1. bare W(110), C atom (bonded to H, 2 C and Mo, and to W of the surface; C-C 1.45 to 1.53 Å, C-Mo 2.32 Å, C-surface W 2.33 Å) of intact adsorbed Mo(C6H6)2, coverage 0.88 per nm²: PBEsol ΔSCF on r2SCAN+rVV10 geometries (remark: not checked against measurements; partly dissociated, with a bond stretched by over 18%) core-level C 1s binding-energy shift (relative to C bonded to H, 2 C and Mo in gaseous Mo(C6H6)2, after adding the adsorbate-free surface's work function) -0.72 eV